First-principles data

Task: estimate the PBEsol result for Ti2NbCo4Ge4 in Immm ((010) plane strained biaxially by +1.5%, remaining dimensions unchanged).
Answer: D(E) averaged from about 0.4 eV below to about 0.4 eV above EF 0.789 states/eV per atom, ΔE vs. the undeformed cell 8.043 meV atom⁻¹ and direction-averaged in-plane stress σip (positive for tension) 6.283 GPa

Q: What does r2SCAN give for UNi2Si2 in I4/mmm (remark: doubtful: the cells may be in different spin or electronic states, so their differences needn't come from the stated change)?
A: The net spin moment is 0.07 Bohr magnetons per atom.

Q: What does r2SCAN give for WPt5 in P4/mmm (under 5 GPa)?
A: The D(E) averaged from about 0.2 eV below to about 0.2 eV above EF is 1.121 states/eV per atom.

Task: estimate the optB88-vdW result for CsRb3P2Br10 in Pmm2 (under 1.5 GPa) (remark: doubtful).
Answer: electron band mass 0.57 mₑ

Task: estimate the r2SCAN result for Rh6CoPt in Cmmm.
Answer: net spin moment 0.45 Bohr magnetons per atom

Task: estimate the rMS-RPBEl result for YCrGa5 in P4/mmm (no spin).
Answer: D(E) averaged from about 0.4 eV below to about 0.4 eV above EF 0.739 states/eV per atom and total energy with respect to the ferromagnetically initialized calculation 673.6 meV per Cr atom

Task: estimate the PET-OMat-S (machine-learned potential) result for W2MoSiC4 in P3m1.
Answer: cell volume per atom 12.2 A^3/atom

Q: What does PBEsol give for Ga4Al4AsPSb6 in Cm (under 1.5 GPa)?
A: The cell volume per atom is 26.4 A^3/atom.

Task: estimate the PET-MAD-S 1.6 (machine-learned potential) result for Al2NbB4 in Immm.
Answer: formation energy from the elements -0.29 eV per atom

Task: estimate the PBEsol result for Zr4MoIr3 in I4/mmm.
Answer: bulk modulus 204 GPa

Q: What does PET-MAD-S 1.6 (machine-learned potential) give for PdNiGe2 in P21/m?
A: The cell volume per atom is 14.8 A^3/atom.

Q: What does PBEsol give for CaIn2Bi in P4/mmm?
A: The calculated electronic band gap is 0.00 eV.